Simulation summary

B on Ga's site next to Mn on Ga's site in wurtzite GaN (P63mc) (charge +1, spin 3/2, about C1 symmetry, nucleus: Ga with 4 N at 1.93 to 2.01 Å, 3.24 Å from the atom with the most spin) was studied in DD-PBE0 on HSE06 geometries, where its quadrupole coupling eQVzz/h of ⁶⁹Ga equals 16.6 MHz and its net spin on the atom (in its Voronoi cell) equals 0.009 electrons.